Relaxed structures from a DFT study of Cr on Si's site at the 30° Shockley partial in Si (Fd-3m)

They can include metastable forms and reference structures, such as a clean host or a free molecule. Learned potentials proposed many of the starting structures, and made any amorphous part.

The defect in the dipole's cell (CrSi575, charge -2, net moment 3.3 μB), relaxed in r2SCAN:
576
Lattice="20.5541 -18.8822 0.9265 19.5229 18.8822 -0.7957 0 0 15.3992" pbc="T T T"
Si 11.987 9.033 -0.313
Si 27.566 9.82 -0.277
Si 16.495 5.888 -0.152
Si 25.381 6.666 -0.186
Si 25.36 9.015 -0.193
Si 14.228 9.813 -0.202
Si 14.252 12.181 -0.182
Si 16.548 3.532 -0.084
Si 23.226 3.526 -0.076
Si 23.17 5.879 -0.131
Si 18.721 6.667 -0.126
Si 18.702 9.024 -0.142
Si 20.926 9.806 -0.14
Si 20.936 12.162 -0.111
Si 23.156 12.948 -0.138
Si 16.495 12.955 -0.12
Si 23.193 15.304 -0.071
Si 21.017 2.739 -0.047
Si 16.554 15.315 -0.049
Si 18.797 16.106 -0.023
Si 12.382 -0.413 0.146
Si 18.918 -0.399 0.086
Si 14.553 0.389 0.075
Si 21.124 0.385 0.066
Si 19.051 -2.752 0.19
Si 12.426 -2.78 0.271
Si 25.738 -2.758 0.282
Si 28.083 -6.665 0.422
Si 10.288 -6.036 0.431
Si 10.287 -3.727 0.436
Si 8.048 -6.73 0.549
Si 30.328 -5.874 0.549
Si 30.326 -3.504 0.511
Si 5.878 -2.774 0.667
Si 32.588 -2.731 0.834
Si 5.955 -0.393 0.845
Si 3.791 0.409 0.933
Si 39.542 -0.407 1.053
Si 37.347 0.396 1.095
Si 32.79 -0.379 1.249
Si 4.065 2.764 1.159
Si 6.334 3.53 1.244
Si 6.377 5.894 1.323
Si 33.1 3.601 1.411
Si 33.126 5.94 1.463
Si 8.626 6.648 1.524
Si 30.891 2.854 1.614
Si 28.697 6.698 1.58
Si 28.687 9.041 1.615
Si 10.878 9.826 1.598
Si 9.19 -0.624 1.717
Si 10.95 2.694 1.681
Si 13.132 5.881 1.683
Si 26.499 5.882 1.725
Si 15.352 9.031 1.735
Si 24.25 9.798 1.741
Si 13.173 3.518 1.764
Si 26.547 3.526 1.761
Si 19.837 5.88 1.807
Si 15.363 6.669 1.758
Si 22.055 6.663 1.794
Si 22.034 9.016 1.781
Si 17.585 9.81 1.78
Si 24.252 12.147 1.768
Si 17.603 12.17 1.807
Si 19.834 12.953 1.823
Si 17.675 2.743 1.863
Si 24.342 2.739 1.852
Si 19.892 3.525 1.866
Si 19.886 15.31 1.893
Si 22.112 16.107 1.877
Si 15.598 -0.402 2.047
Si 22.239 -0.404 2.005
Si 28.781 -0.393 1.976
Si 11.249 0.368 2.043
Si 17.803 0.39 2.009
Si 24.431 0.384 1.98
Si 17.959 -16.118 2.08
Si 20.186 -15.322 2.07
Si 20.238 -12.965 2.146
Si 20.174 -3.54 2.127
Si 15.728 -2.756 2.136
Si 22.388 -2.757 2.137
Si 15.815 -12.163 2.194
Si 22.468 -12.181 2.168
Si 15.819 -9.814 2.225
Si 22.485 -9.822 2.202
Si 18.035 -9.03 2.193
Si 18.014 -6.678 2.186
Si 24.705 -6.681 2.236
Si 13.572 -5.909 2.243
Si 20.23 -5.894 2.18
Si 13.53 -3.556 2.197
Si 26.893 -3.531 2.245
Si 30.855 0.599 2.248
Si 11.384 -9.07 2.338
Si 24.717 -9.042 2.254
Si 26.936 -5.893 2.32
Si 9.172 -2.884 2.327
Si 29.12 -2.713 2.343
Si 29.198 -9.853 2.413
Si 11.375 -6.731 2.367
Si 31.454 -6.683 2.494
Si 6.941 -5.956 2.491
Si 6.962 -3.618 2.542
Si 33.698 -5.908 2.665
Si 33.743 -3.542 2.736
Si 7.259 0.365 2.695
Si 36.01 -2.775 2.812
Si 2.719 -0.406 2.849
Si 0.529 0.398 2.895
Si 36.279 -0.417 3.016
Si 34.109 0.382 3.092
Si 7.479 2.706 3.153
Si 34.192 2.762 3.285
Si 32.022 6.714 3.408
Si 9.75 3.434 3.54
Si 29.782 3.709 3.506
Si 9.752 5.825 3.482
Si 29.781 6.019 3.521
Si 11.992 9.022 3.548
Si 11.989 6.645 3.587
Si 27.579 9.809 3.566
Si 14.315 2.736 3.731
Si 27.642 2.762 3.699
Si 16.49 5.884 3.699
Si 23.175 5.882 3.717
Si 18.716 6.665 3.725
Si 25.388 6.672 3.656
Si 18.701 9.023 3.707
Si 25.364 9.022 3.654
Si 14.229 9.813 3.652
Si 20.926 9.806 3.71
Si 14.252 12.182 3.676
Si 20.942 12.164 3.737
Si 16.494 12.954 3.737
Si 23.165 12.951 3.709
Si 21.019 2.742 3.802
Si 16.54 3.526 3.769
Si 23.227 3.529 3.772
Si 16.549 15.313 3.811
Si 23.214 15.309 3.774
Si 18.789 16.105 3.833
Si 18.939 -0.397 3.935
Si 25.512 -0.399 3.937
Si 21.136 0.388 3.92
Si 27.688 0.394 3.873
Si 21.276 -16.116 3.987
Si 16.877 -15.317 4.028
Si 23.518 -15.322 4.018
Si 19.054 -2.751 4.041
Si 14.444 0.386 3.957
Si 16.914 -12.96 4.1
Si 23.577 -12.963 4.096
Si 19.135 -12.174 4.08
Si 19.145 -9.818 4.115
Si 21.369 -9.035 4.124
Si 21.35 -6.678 4.114
Si 16.903 -5.895 4.112
Si 23.575 -5.898 4.146
Si 16.849 -3.542 4.062
Si 23.521 -3.542 4.084
Si 12.42 -2.776 4.128
Si 25.74 -2.746 4.131
Si 12.231 -0.43 4.052
Si 25.819 -12.187 4.166
Si 12.506 -9.837 4.235
Si 25.844 -9.82 4.192
Si 14.712 -9.032 4.16
Si 14.693 -6.683 4.157
Si 28.084 -9.038 4.311
Si 28.09 -6.66 4.269
Si 10.245 -5.916 4.288
Si 10.228 -3.554 4.3
Si 30.337 -3.456 4.318
Si 8.045 -6.727 4.396
Si 30.33 -5.843 4.371
Si 5.918 -2.793 4.509
Si 6.135 -0.43 4.633
Si 32.626 -2.735 4.657
Si 3.928 0.392 4.737
Si 30.926 0.609 4.709
Si 39.501 -0.408 4.938
Si 32.985 -0.4 4.997
Si 37.311 0.397 4.991
Si 4.085 2.756 4.999
Si 6.348 3.521 5.078
Si 33.13 3.614 5.232
Si 6.387 5.89 5.165
Si 30.928 2.869 5.338
Si 33.137 5.951 5.308
Si 8.632 6.65 5.369
Si 10.873 9.846 5.442
Si 10.922 2.68 5.548
Si 13.124 5.868 5.541
Si 28.687 6.734 5.478
Si 28.683 9.067 5.488
Si 13.158 3.501 5.622
Si 26.534 3.551 5.621
Si 26.492 5.903 5.58
Si 15.358 6.662 5.61
Si 22.057 6.663 5.642
Si 15.351 9.025 5.586
Si 22.033 9.016 5.631
Si 17.586 9.805 5.631
Si 24.248 9.8 5.588
Si 24.247 12.147 5.622
Si 28.984 -0.354 5.707
Si 17.68 2.745 5.712
Si 24.337 2.747 5.707
Si 19.895 3.528 5.717
Si 19.839 5.882 5.656
Si 17.608 12.165 5.657
Si 19.839 12.951 5.671
Si 19.894 15.309 5.738
Si 22.123 16.107 5.719
Si 17.823 0.393 5.841
Si 17.955 -16.115 5.938
Si 20.183 -15.318 5.926
Si 15.629 -0.401 5.859
Si 22.238 -0.401 5.869
Si 24.432 0.393 5.852
Si 20.237 -12.96 5.999
Si 15.825 -12.155 6.04
Si 22.467 -12.172 6.021
Si 18.04 -9.026 6.045
Si 18.016 -6.673 6.04
Si 20.233 -5.891 6.033
Si 13.537 -3.557 6.046
Si 20.176 -3.536 5.979
Si 15.734 -2.755 5.98
Si 22.391 -2.753 5.99
Si 11.095 0.349 5.993
Si 15.824 -9.806 6.076
Si 22.489 -9.813 6.053
Si 24.723 -9.031 6.105
Si 24.717 -6.667 6.086
Si 13.578 -5.909 6.087
Si 26.917 -3.505 6.088
Si 11.386 -9.066 6.164
Si 11.38 -6.73 6.168
Si 26.951 -5.873 6.165
Si 29.155 -2.684 6.167
Si 29.2 -9.849 6.262
Si 31.441 -6.653 6.337
Si 6.935 -5.961 6.346
Si 9.145 -2.872 6.305
Si 6.944 -3.623 6.421
Si 33.69 -5.897 6.519
Si 33.731 -3.53 6.599
Si 2.783 -0.405 6.648
Si 7.094 0.394 6.65
Si 35.996 -2.766 6.669
Si 0.592 0.399 6.706
Si 36.181 -0.402 6.902
Si 9.145 -0.62 6.962
Si 33.986 0.423 6.987
Si 7.45 2.725 7.023
Si 34.164 2.787 7.14
Si 29.836 3.581 7.323
Si 9.745 5.834 7.336
Si 32.028 6.722 7.255
Si 9.734 3.445 7.396
Si 29.821 5.931 7.355
Si 11.982 6.656 7.435
Si 11.987 9.037 7.393
Si 27.564 9.827 7.423
Si 27.655 2.776 7.535
Si 16.495 5.889 7.55
Si 25.375 6.681 7.508
Si 25.357 9.027 7.504
Si 14.228 9.814 7.499
Si 14.252 12.182 7.522
Si 27.842 0.428 7.626
Si 14.329 2.735 7.578
Si 16.548 3.533 7.618
Si 23.224 3.529 7.628
Si 23.169 5.882 7.57
Si 18.721 6.668 7.576
Si 18.703 9.025 7.56
Si 20.927 9.806 7.562
Si 20.937 12.163 7.59
Si 23.157 12.948 7.563
Si 16.496 12.955 7.581
Si 23.193 15.305 7.631
Si 25.631 -0.384 7.746
Si 21.016 2.741 7.654
Si 16.556 15.314 7.654
Si 18.8 16.107 7.677
Si 21.291 -16.115 7.831
Si 12.38 -0.412 7.848
Si 18.921 -0.397 7.795
Si 14.55 0.389 7.779
Si 21.129 0.387 7.782
Si 16.866 -15.314 7.882
Si 23.531 -15.322 7.859
Si 23.584 -12.962 7.94
Si 19.134 -12.171 7.932
Si 16.846 -3.536 7.915
Si 23.539 -3.528 7.932
Si 19.055 -2.75 7.895
Si 16.912 -12.957 7.952
Si 25.826 -12.189 8.01
Si 19.15 -9.814 7.965
Si 25.848 -9.819 8.04
Si 14.71 -9.03 8.011
Si 21.374 -9.029 7.975
Si 14.686 -6.681 8.01
Si 21.36 -6.671 7.963
Si 16.898 -5.89 7.964
Si 23.586 -5.887 7.995
Si 12.426 -2.779 7.971
Si 25.764 -2.734 7.977
Si 12.495 -9.815 8.085
Si 28.089 -6.649 8.12
Si 10.288 -6.034 8.131
Si 10.286 -3.725 8.136
Si 28.085 -9.031 8.159
Si 8.047 -6.724 8.248
Si 30.324 -5.821 8.224
Si 30.323 -3.428 8.181
Si 5.878 -2.775 8.367
Si 32.604 -2.713 8.52
Si 5.953 -0.393 8.546
Si 3.789 0.41 8.635
Si 39.563 -0.407 8.751
Si 37.377 0.398 8.794
Si 32.873 -0.368 8.908
Si 4.066 2.765 8.86
Si 6.334 3.532 8.944
Si 6.379 5.898 9.023
Si 33.122 3.621 9.105
Si 33.14 5.957 9.16
Si 8.627 6.656 9.223
Si 30.903 2.925 9.275
Si 28.698 6.725 9.29
Si 28.687 9.06 9.319
Si 10.871 9.857 9.292
Si 9.187 -0.624 9.418
Si 10.949 2.695 9.382
Si 13.132 5.882 9.384
Si 26.498 5.913 9.418
Si 15.351 9.033 9.437
Si 24.252 9.798 9.444
Si 13.172 3.519 9.465
Si 26.542 3.568 9.46
Si 19.839 5.88 9.509
Si 15.363 6.671 9.459
Si 22.057 6.663 9.497
Si 22.035 9.016 9.483
Si 17.585 9.811 9.481
Si 24.253 12.147 9.47
Si 17.602 12.171 9.51
Si 19.833 12.954 9.524
Si 28.847 -0.33 9.617
Si 17.677 2.744 9.564
Si 24.354 2.745 9.55
Si 19.895 3.526 9.569
Si 19.885 15.311 9.596
Si 22.112 16.107 9.579
Si 15.599 -0.401 9.749
Si 22.298 -0.393 9.699
Si 11.247 0.369 9.744
Si 17.803 0.391 9.713
Si 24.515 0.393 9.682
Si 17.965 -16.114 9.78
Si 20.191 -15.318 9.77
Si 20.243 -12.96 9.846
Si 20.19 -3.53 9.827
Si 15.729 -2.754 9.837
Si 22.41 -2.746 9.84
Si 30.936 0.658 9.764
Si 22.473 -12.174 9.868
Si 15.827 -12.15 9.892
Si 15.827 -9.802 9.924
Si 22.492 -9.814 9.902
Si 18.043 -9.021 9.893
Si 18.023 -6.669 9.885
Si 24.718 -6.665 9.936
Si 13.574 -5.905 9.944
Si 20.24 -5.885 9.88
Si 13.531 -3.553 9.897
Si 26.918 -3.5 9.946
Si 11.388 -9.062 10.039
Si 24.724 -9.03 9.954
Si 26.948 -5.867 10.019
Si 9.171 -2.885 10.028
Si 29.137 -2.655 10.039
Si 29.199 -9.843 10.112
Si 11.377 -6.724 10.067
Si 31.438 -6.637 10.19
Si 6.942 -5.958 10.195
Si 6.962 -3.619 10.243
Si 33.692 -5.895 10.362
Si 33.734 -3.531 10.441
Si 7.256 0.365 10.396
Si 36.007 -2.77 10.511
Si 2.717 -0.406 10.554
Si 0.526 0.399 10.603
Si 36.305 -0.417 10.707
Si 34.145 0.384 10.783
Si 7.479 2.707 10.852
Si 34.192 2.763 10.985
Si 32.033 6.723 11.108
Si 9.749 3.436 11.238
Si 29.796 3.727 11.197
Si 9.751 5.828 11.18
Si 29.794 6.031 11.221
Si 11.987 9.035 11.239
Si 11.986 6.654 11.282
Si 27.581 9.807 11.276
Si 14.315 2.736 11.43
Si 27.651 2.803 11.373
Si 16.49 5.884 11.399
Si 23.18 5.879 11.418
Si 18.716 6.666 11.425
Si 25.393 6.669 11.365
Si 18.702 9.023 11.407
Si 25.367 9.02 11.358
Si 14.225 9.82 11.35
Si 20.927 9.807 11.41
Si 14.244 12.19 11.375
Si 20.942 12.165 11.437
Si 16.488 12.958 11.437
Si 23.165 12.95 11.411
Si 21.027 2.741 11.502
Si 16.541 3.527 11.468
Si 23.237 3.525 11.475
Si 16.541 15.318 11.512
Si 23.214 15.308 11.475
Si 18.783 16.107 11.534
Si 18.959 -0.396 11.627
Si 25.64 -0.359 11.646
Si 21.164 0.388 11.61
Si 27.838 0.471 11.57
Si 21.275 -16.115 11.688
Si 16.876 -15.314 11.726
Si 23.518 -15.32 11.718
Si 19.061 -2.749 11.739
Si 14.442 0.386 11.656
Si 16.918 -12.957 11.8
Si 23.578 -12.96 11.796
Si 19.138 -12.17 11.78
Si 19.15 -9.812 11.814
Si 21.374 -9.027 11.824
Si 21.361 -6.668 11.813
Si 16.907 -5.891 11.811
Si 23.587 -5.883 11.846
Si 16.854 -3.539 11.76
Si 23.554 -3.522 11.787
Si 12.419 -2.776 11.828
Si 25.779 -2.716 11.844
Si 12.23 -0.43 11.752
Si 25.82 -12.183 11.865
Si 12.513 -9.83 11.935
Si 25.847 -9.814 11.892
Si 14.717 -9.026 11.86
Si 14.697 -6.678 11.857
Si 28.085 -9.025 12.01
Si 28.093 -6.642 11.972
Si 10.245 -5.916 11.99
Si 10.228 -3.554 12
Si 8.046 -6.728 12.102
Si 30.32 -5.789 12.075
Si 30.309 -3.378 12.07
Si 30.956 0.621 12.138
Si 5.918 -2.793 12.21
Si 6.133 -0.431 12.335
Si 32.617 -2.717 12.359
Si 3.926 0.392 12.44
Si 39.487 -0.406 12.647
Si 32.975 -0.383 12.662
Si 37.292 0.396 12.704
Si 4.084 2.756 12.699
Si 6.348 3.521 12.778
Si 33.118 3.61 12.931
Si 6.386 5.89 12.864
Si 30.932 2.818 13.004
Si 33.139 5.946 13.008
Si 8.631 6.652 13.067
Si 10.871 9.853 13.136
Si 10.922 2.681 13.246
Si 13.123 5.871 13.235
Si 28.696 6.71 13.189
Si 28.688 9.049 13.194
Si 13.157 3.503 13.318
Si 26.552 3.529 13.331
Si 26.5 5.883 13.288
Si 15.357 6.663 13.308
Si 22.059 6.662 13.341
Si 15.349 9.027 13.283
Si 22.034 9.014 13.33
Si 17.584 9.806 13.329
Si 24.25 9.795 13.292
Si 24.248 12.144 13.323
Si 17.681 2.744 13.409
Si 24.349 2.74 13.408
Si 19.898 3.526 13.414
Si 19.841 5.881 13.354
Si 17.605 12.166 13.355
Si 19.837 12.952 13.37
Si 19.892 15.31 13.437
Si 22.121 16.107 13.419
Cr 29.172 -0.289 13.491
Si 17.828 0.392 13.531
Si 24.467 0.386 13.54
Si 17.948 -16.116 13.638
Si 20.177 -15.32 13.626
Si 15.632 -0.402 13.553
Si 22.264 -0.399 13.559
Si 20.234 -12.962 13.699
Si 15.825 -12.156 13.739
Si 22.464 -12.175 13.72
Si 18.04 -9.025 13.744
Si 18.018 -6.673 13.738
Si 20.234 -5.89 13.731
Si 13.538 -3.558 13.745
Si 20.181 -3.535 13.676
Si 15.735 -2.756 13.678
Si 22.397 -2.752 13.686
Si 11.095 0.35 13.692
Si 15.825 -9.808 13.775
Si 22.487 -9.816 13.752
Si 24.719 -9.035 13.804
Si 24.714 -6.673 13.786
Si 13.578 -5.91 13.786
Si 26.933 -3.507 13.808
Si 11.387 -9.071 13.865
Si 11.38 -6.734 13.869
Si 26.943 -5.873 13.869
Si 29.199 -9.847 13.958
Si 31.434 -6.645 14.03
Si 6.936 -5.961 14.049
Si 9.145 -2.873 14.005
Si 29.151 -2.68 13.994
Si 6.945 -3.624 14.122
Si 33.682 -5.891 14.221
Si 33.72 -3.523 14.298
Si 2.777 -0.405 14.35
Si 7.096 0.395 14.349
Si 35.983 -2.763 14.371
Si 0.583 0.398 14.411
Si 36.126 -0.395 14.609
Si 9.146 -0.62 14.661
Si 33.909 0.425 14.7
Si 7.451 2.725 14.722
Si 34.147 2.784 14.843
Si 29.83 3.482 15.025
Si 9.745 5.833 15.034
Si 32.018 6.7 14.954
Si 9.734 3.445 15.094
Si 29.824 5.859 15.058
Si 11.983 6.653 15.132
Si 27.645 2.678 15.243
Si 14.328 2.735 15.275
Si 27.765 0.304 15.372
Si 21.287 -16.116 15.53
Si 25.566 -0.412 15.492
Si 16.853 -15.321 15.583
Si 23.528 -15.325 15.558
Si 23.581 -12.966 15.639
Si 19.128 -12.178 15.632
Si 16.843 -3.54 15.612
Si 23.521 -3.547 15.633
Si 16.905 -12.963 15.652
Si 25.823 -12.195 15.71
Si 19.144 -9.821 15.665
Si 25.843 -9.827 15.739
Si 14.703 -9.041 15.71
Si 21.367 -9.038 15.674
Si 14.683 -6.689 15.709
Si 21.351 -6.682 15.663
Si 16.894 -5.895 15.662
Si 23.574 -5.902 15.694
Si 12.489 -9.832 15.785
Si 28.08 -9.042 15.859
